Simulation summary

The band of the Si-O stretch of OH bonded to Si (mixed with the bend of OH bonded to Si; motion of the slab's own bonds; 5 modes per cell) at the reacting site before the step O-H* + BCl3 → O-BCl2* + HCl on hydroxylated (101) face of α-cristobalite SiO$_2$ with 4.9 OH nm⁻² present as single silanols (1.6 nm² per periodic cell) was studied in rev-vdW-DF2 (remark: not checked against measurements), where its per-cell infrared absorption intensity for light polarized normal to the surface equals 320 km/mol.